{"formula": "Mo5V3N8", "sg": "P-3m1", "xc": "AM05", "DOS within ~0.4 eV of EF [states/eV per atom]": 0.485}
{"formula": "Sn5Te6", "sg": "C2/m", "xc": "HSEsol", "DOS within ~0.4 eV of EF [states/eV per atom]": 0.454}
{"formula": "AlMoV2", "sg": "P42/mmc", "case": "W(Mo), with 25% tungsten", "xc": "MVS", "DOS within ~0.4 eV of EF [states/eV per atom]": 1.078}
{"formula": "Al6AgNiRu2", "sg": "Amm2", "case": "V(Ru)⁰ (next to 9 Al, 1 Ni and 4 Ru), 30-atom host supercell", "xc": "WC", "DOS within ~0.4 eV of EF [states/eV per atom]": 0.279}
{"formula": "Ga3BAs4", "sg": "P3m1", "case": "neutral H interstitial, 32-atom cell", "xc": "WC", "DOS within ~0.4 eV of EF [states/eV per atom]": 0.092}
{"formula": "Pt3TiS3Te3Se2", "sg": "Cm", "xc": "vdW-DF", "DOS within ~0.4 eV of EF [states/eV per atom]": 0.234}
{"formula": "Mg2VO4", "sg": "Fd-3m", "case": "Pb substituting for V, 1 in 4", "xc": "r2SCAN+SOC", "DOS within ~0.4 eV of EF [states/eV per atom]": 0.230, "cell spin magnetic moment [Bohr magnetons]": 2.558, "largest atomic spin magnetic moment [Bohr magnetons]": 0.941, "maximum absolute local orbital moment [Bohr magnetons]": 0.025}
{"formula": "Al4CuRu3", "sg": "Pmmm", "case": "V(Cu)⁰, 32-atom host supercell", "xc": "r2SCAN meta-GGA", "DOS within ~0.4 eV of EF [states/eV per atom]": 0.324}